Calculations on monoclinic PbCu2O2 (C2/c) (-0.75% biaxial strain parallel to (010)) with DFT-PBE (remark: doubtful) yield a hole effective mass (harmonic mean over directions) of 1.403 m_0.

Calculations on orthorhombic ordered Ge0.7Sn0.3 (Imm2) with GFN1-xTB (tight binding) yield a lowest optical-branch frequency at the BZ center (negative for an imaginary mode) of 36.42 cm^-1.

With DFT-PBEsol, we obtain for orthorhombic MgKHBr2 (Pmmm) an atomic volume of 23 Å³ per atom.

Calculations on tetragonal Ga2BiLaO6 (P4/mmm) with SevenNet-l3i5 (machine-learned potential) (remark: without LO-TO splitting) yield a highest phonon wavenumber at q = 0 (without LO–TO splitting) of 683 cm^-1.

Experiment gives MnSi (B20, P213) an ordered moment of 0.4 μB (for Mn, approximate, low-temperature helical phase). Calculations on cubic manganese monosilicide (MnSi) (F-43m) with DFT (LDA) yield a DOS near E_F (about ±0.2 eV) of 0.750 states/eV per atom, a mean carrier speed at the Fermi energy of 3.789 10⁵ m/s, a spin polarization near the Fermi level of -33.88 % and a largest local magnetic moment (spin contribution) of 2.294 μ_B.

Calculations on hexagonal NiIrPd2Ge2 (P-6m2) with optB86b-vdW yield a DOS near E_F (about ±0.2 eV) of 0.501 states/eV per atom.

As measured, In2O3 (R-3c) has a formation enthalpy of -925.92 kJ/mol, or -1.9193 eV/atom (α, 298 K). With DFT (LDA), we obtain for corundum-type indium oxide (R-3c) (remark: doubtful: it includes the strain energy of another functional's geometry) an E_form of -1.9 eV/atom.

With DFT-PBEsol, we obtain for GeSi2O6 (C2) (-2.4% biaxial strain in the (001) plane) a maximum first-shell bond length around germanium of 1.743 Å and a strain component in the direction normal to (001) of 0.864 %.